formula	symmetry	system	method	remark	conduction-band effective mass [m0]	experimental value
WO₂F₂	Pmc2₁	+1% biaxial strain in the (100) plane	LDA	doubtful	0.72	-
InGa₂Al₂As₅	I4̄m2	+2% biaxial strain in the (001) plane	PBEsol	-	0.04	-
CaZnSeTe	R3m	-	PBE	-	0.28	-
CuInCl₄	P2/m	-	r²SCAN+D4	-	0.57	-
LiYPCl	R3m	+0.75% biaxial strain in the (0001) plane	r²SCAN+rVV10	-	0.82	-
TiO₂(B)	-	+1.5% biaxial strain in the (100) plane, other dimensions held	PBEsol	-	2.02	unstrained TiO2 (anatase, I41/amd): electron mass = 1 m_e (approximate)
BaSrZr₂O₆	Cmcm	-	mBJ	-	0.69	-
scheelite-type AgTcO₄	-	+3% uniaxial strain along [001]	r²SCAN+SOC	-	1.33	-
MgCl2	-	sheet	PBE	-	0.41	-
Pb₂HfTiO₆	P4mm	+1.5% biaxial strain in the (100) plane	AM05	-	0.48	-
PbSnHf₂O₆	P4/mmm	-	revPBE	doubtful	0.27	-
SrPbH₄	P4/nmm	-	r²SCAN+D3(BJ)	-	0.15	-
PbSi5N8	F-43m	-	GFN1-xTB (tight binding)	-	0.37	-
KBe2BO3F2	R32	-	AM05	-	0.59	-
SnSSe	-	atomically thin sheet, -2.4% uniaxial strain along a shortest lattice vector	GLLB-SC	-	0.35	-
GeBi₂Sb₂Te₇	P3m1	+1.5% biaxial strain in the (0001) plane, other dimensions held	rev-vdW-DF2	doubtful: the gap is so narrow that the bands may be inverted	0.11	-
Cu₂Al₂Se₃Te	C2	-	PBE	-	0.11	-
B₆N₅Sb	R32	-	optB86b-vdW	-	0.75	-
Ga₃ScAl₂N₆	P31m	-	PBEsol	-	0.24	-
Mg₂GeO₄	P3̄m1	-	r2SCAN	-	0.40	-
K2SnCl6	P21/c	+1.6% biaxial strain in the (010) plane	PBEsol	-	0.75	-
ScAgSe2	R3m	-	mBJ	-	0.76	-
SrAl₂HfO₆	R32	-	TPSS	-	0.61	-
GeSi₅N₈	Pm	-	PBE+D3(BJ)	-	0.52	-